Task: estimate the r2SCAN+rVV10 result for a small electron polaron in Cd4 S2 Se1 Te1 (I$\bar{4}$2m) (remark: no self-trapped carrier was found).
Answer: self-trapping energy 0.00 eV